## FeSi-type OsSi in P213
AFQMC on cohesion (with the RPA's size correction) results
auxiliary-field QMC cohesive energy E_coh: 7.13 eV per atom
relative correlation contribution to the cohesive energy: 62 %

## Ra3In2O5F2 in I4/mmm
AFQMC on cohesion (with the RPA's size correction) results
auxiliary-field QMC cohesive energy E_coh: 4.79 eV per atom
relative correlation contribution to the cohesive energy: 38 %

## Be1 O2 Zn1 in No. 26
AFQMC on cohesion (with the RPA's size correction) results
auxiliary-field QMC cohesive energy E_coh: 4.923 eV per atom
relative correlation contribution to the cohesive energy: 31 %

## Ag2 Ca1 Ge1 Se4 in No. 111
AFQMC on cohesion (with the RPA's size correction) results
auxiliary-field QMC cohesive energy E_coh: 3.388 eV per atom
relative correlation contribution to the cohesive energy: 43 %

## B3 aluminium phosphide
AFQMC on cohesion (with the RPA's size correction) results
auxiliary-field QMC cohesive energy E_coh: 4.31 eV per atom
relative correlation contribution to the cohesive energy: 37.9 %
experiment: cohesive energy = 4.26 eV per atom (bulk 3D crystal)

## Mg2NbN3 in C2/c
AFQMC on cohesion (with the RPA's size correction) results
auxiliary-field QMC cohesive energy E_coh: 5.34 eV per atom
relative correlation contribution to the cohesive energy: 46 %

## defect chalcopyrite CdGa2Se4 in I-4
AFQMC on cohesion (with the RPA's size correction) results
auxiliary-field QMC cohesive energy E_coh: 3.245 eV per atom
relative correlation contribution to the cohesive energy: 43 %

## Ba1 Li2 Si1 Te4 in No. 121
AFQMC on cohesion (with the RPA's size correction) results
auxiliary-field QMC cohesive energy E_coh: 3.484 eV per atom
relative correlation contribution to the cohesive energy: 38 %

## half-Heusler lithium zinc phosphide
AFQMC on cohesion (with the RPA's size correction) results
auxiliary-field QMC cohesive energy E_coh: 2.83 eV per atom
relative correlation contribution to the cohesive energy: 46 %

## PbSb2O6-type strontium metaantimonate
AFQMC on cohesion (with the RPA's size correction) results
auxiliary-field QMC cohesive energy E_coh: 4.70 eV per atom
relative correlation contribution to the cohesive energy: 47.3 %

## potassium dititanate (K2Ti2O5) in No. 12
AFQMC on cohesion (with the RPA's size correction) results
auxiliary-field QMC cohesive energy E_coh: 5.58 eV per atom
relative correlation contribution to the cohesive energy: 42 %

## Br4 Cu2 Hg1 in No. 121
AFQMC on cohesion (with the RPA's size correction) results
auxiliary-field QMC cohesive energy E_coh: 2.42 eV per atom
relative correlation contribution to the cohesive energy: 46.1 %

## ilmenite-type zinc metatitanate in No. 148
AFQMC on cohesion (with the RPA's size correction) results
auxiliary-field QMC cohesive energy E_coh: 5.491 eV per atom
relative correlation contribution to the cohesive energy: 42 %

## Al2GeS in I-42d
AFQMC on cohesion (with the RPA's size correction) results
auxiliary-field QMC cohesive energy E_coh: 4.08 eV per atom
relative correlation contribution to the cohesive energy: 38 %

## lithia (Li2O) in No. 225
AFQMC on cohesion (with the RPA's size correction) results
auxiliary-field QMC cohesive energy E_coh: 4.03 eV per atom
relative correlation contribution to the cohesive energy: 34 %
experiment: cohesive energy = 4.04 eV per atom (cubic, atomization enthalpy at 298 K, thermochemical cycle)

## strontium disulfide (SrS2) in No. 140
AFQMC on cohesion (with the RPA's size correction) results
auxiliary-field QMC cohesive energy E_coh: 4.24 eV per atom
relative correlation contribution to the cohesive energy: 37 %

## zinc-blende aluminum antimonide
AFQMC on cohesion (with the RPA's size correction) results
auxiliary-field QMC cohesive energy E_coh: 3.487 eV per atom
relative correlation contribution to the cohesive energy: 47 %
experiment: cohesive energy = 3.6 eV per atom (enthalpy of atomisation)

## rubidium strontium fluoride (RbSrF3) in No. 161
AFQMC on cohesion (with the RPA's size correction) results
auxiliary-field QMC cohesive energy E_coh: 4.655 eV per atom
relative correlation contribution to the cohesive energy: 26 %

## Be1 In2 S4 in No. 121
AFQMC on cohesion (with the RPA's size correction) results
auxiliary-field QMC cohesive energy E_coh: 3.88 eV per atom
relative correlation contribution to the cohesive energy: 36.4 %

## As1 Au1 O4 in No. 15
AFQMC on cohesion (with the RPA's size correction) results
auxiliary-field QMC cohesive energy E_coh: 3.70 eV per atom
relative correlation contribution to the cohesive energy: 63.8 %

## calcium azide (Ca(N3)2) in No. 70
AFQMC on cohesion (with the RPA's size correction) results
auxiliary-field QMC cohesive energy E_coh: 4.51 eV per atom
relative correlation contribution to the cohesive energy: 60 %

## Ga2AlN3 in Cmc21
AFQMC on cohesion (with the RPA's size correction) results
auxiliary-field QMC cohesive energy E_coh: 5.01 eV per atom
relative correlation contribution to the cohesive energy: 41 %

## Ag2 Hg1 Si1 Te4 in No. 121
AFQMC on cohesion (with the RPA's size correction) results
auxiliary-field QMC cohesive energy E_coh: 2.689 eV per atom
relative correlation contribution to the cohesive energy: 56 %

## Ag1 Bi1 Br4 in No. 10
AFQMC on cohesion (with the RPA's size correction) results
auxiliary-field QMC cohesive energy E_coh: 2.55 eV per atom
relative correlation contribution to the cohesive energy: 54 %

## Ba2ZnMoO6 in Fm-3m
AFQMC on cohesion (with the RPA's size correction) results
auxiliary-field QMC cohesive energy E_coh: 5.39 eV per atom
relative correlation contribution to the cohesive energy: 48 %

## Hg1 S4 Sn1 Tl2 in No. 121
AFQMC on cohesion (with the RPA's size correction) results
auxiliary-field QMC cohesive energy E_coh: 3.028 eV per atom
relative correlation contribution to the cohesive energy: 52 %

## CsSc(SeO4)2 in P-3
AFQMC on cohesion (with the RPA's size correction) results
auxiliary-field QMC cohesive energy E_coh: 4.36 eV per atom
relative correlation contribution to the cohesive energy: 49 %

## O1 Se1 Zn2 in No. 122
AFQMC on cohesion (with the RPA's size correction) results
auxiliary-field QMC cohesive energy E_coh: 3.234 eV per atom
relative correlation contribution to the cohesive energy: 42 %

## magnesium boron nitride (Mg3BN3) in No. 194
AFQMC on cohesion (with the RPA's size correction) results
auxiliary-field QMC cohesive energy E_coh: 4.59 eV per atom
relative correlation contribution to the cohesive energy: 35 %

## magnesium nitride chloride (Mg2NCl) in No. 166
AFQMC on cohesion (with the RPA's size correction) results
auxiliary-field QMC cohesive energy E_coh: 3.749 eV per atom
relative correlation contribution to the cohesive energy: 38 %

## O4 Pb1 Sn1 in No. 82
AFQMC on cohesion (with the RPA's size correction) results
auxiliary-field QMC cohesive energy E_coh: 4.039 eV per atom
relative correlation contribution to the cohesive energy: 57 %

## layered antiperovskite Li7O2Br3
AFQMC on cohesion (with the RPA's size correction) results
auxiliary-field QMC cohesive energy E_coh: 3.68 eV per atom
relative correlation contribution to the cohesive energy: 32 %